{"compound": "tetragonal Be2B2O5", "space_group": "I-42m, No. 121", "method": "DFT-r2SCAN", "magnetic moment per atom [μB per atom]": 0.0}
{"compound": "monoclinic Zn2NCl", "space_group": "P21, No. 4", "method": "DFT-r2SCAN", "volume [Å3/atom]": 17}
{"compound": "monoclinic HgZnAsO4", "space_group": "C2/m, No. 12", "method": "r²SCAN+rVV10", "magnetic moment per atom [μB per atom]": 0.0}
{"compound": "Li3TlTiSe4", "space_group": "P-43m", "method": "r²SCAN+rVV10", "magnetic moment per atom [μB per atom]": 0.0}
{"compound": "K2Nb2Si3O12", "space_group": "P-6", "method": "DFT-r2SCAN", "volume [Å3/atom]": 16}
{"compound": "trigonal As2Te", "space_group": "P-3m1, No. 164", "system": "NM calculation", "method": "r²SCAN+D4", "calculated density [g cm⁻³]": 6.60, "total density of states (TDOS) at EF [per eV per atom]": 0.454}
{"compound": "cubic calcium copper hydride (CaCuH3)", "space_group": "Pm-3m, No. 221", "method": "isotropic Eliashberg theory in r²SCAN", "isotropic Eliashberg Tc (r2SCAN) [K]": 0.0}
{"compound": "hexagonal Ca-Ir-Pt-Cd compound Ca3IrPt2Cd3", "space_group": "P-62m, No. 189", "method": "DFT-r2SCAN", "heat of formation [eV per atom]": -0.6}
{"compound": "CaIn5Sn2", "space_group": "I4/mmm", "method": "DFT-PBE", "volume [Å3/atom]": 27}
{"compound": "iodargyrite (silver iodide)", "method": "DFT-HSE06", "theoretical electronic band gap [eV]": 2.5, "experiment": "band gap 2.8 eV (wurtzite, 300 K)"}
{"compound": "monoclinic Li2LuSbS4", "space_group": "C2, No. 5", "method": "DFT-HSE06", "heat of formation [eV per atom]": -1.3}
{"compound": "orthorhombic LiAu(OH)2", "space_group": "Pccm, No. 49", "method": "r²SCAN+D4", "low-frequency dielectric constant": 6}